Simulation summary

| Crystal | Symmetry | Case | Method | Remark | Result |
|---|---|---|---|---|---|
| Hf5TiN6 | P-6m2 | neutral titanium on the hafnium site (TiHf) (site 1 of 3), cell size N_atoms = 48 | r2SCAN+SOC | - | average DOS within approximately ±0.4 eV of the Fermi level 0.258 states/eV per atom |
| Ca2AuGe2(010) slab | C2/m | film 6.6 angstroms in thickness | hybrid DFT (HSE06) | - | average DOS within approximately ±0.2 eV of the Fermi level 0.411 states/eV per atom |
| In6AlAs4Sb3 | Cm | Sn substituting for In (site 3 of 6), 1 in 18 | vdW-DF2 | doubtful: it includes the strain energy of another functional's geometry | substitution energy 0.39 eV |
| ordered Hf1.5Zr0.5Rh(110) slab | P4/mmm | film 6.9 angstroms in thickness | BEEF-vdW | - | average DOS within approximately ±0.2 eV of the Fermi level 0.903 states/eV per atom |
| CaMo2O6 | C2/m | - | mBEEF | - | orientationally averaged effective hole mass (harmonic average) 2.176 mₑ; max. atomic spin moment ms 0.864 μ_B |
| Cu3NiTe4 | P-43m | bismuth substitutional on tellurium (BiTe), sublattice concentration 1/16 | DFT (r2SCAN) | - | average DOS within approximately ±0.4 eV of the Fermi level 0.697 states/eV per atom |
| Zr3PtN | Cmcm | - | hybrid DFT (HSE06) | - | average DOS within approximately ±0.2 eV of the Fermi level 0.395 states/eV per atom |
| Sc8As3PSe4 | R-3m | boron substitutional on selenium (BSe) (site 1 of 2), sublattice concentration 1/8 | DFT (LDA) | doubtful: it includes the strain energy of another functional's geometry | substitution energy 3.51 eV |